Task: estimate the r²SCAN result for a Si_i center in Al7BN8 in Cm (alloy with ordered site occupancies).
Answer: silicon Bader net charge at a total defect charge of +2 3.00 e, silicon Bader net charge at a total defect charge of +1 2.99 e, silicon Bader net charge at a total defect charge of -1 2.95 e and silicon Bader net charge at a total defect charge of -2 2.94 e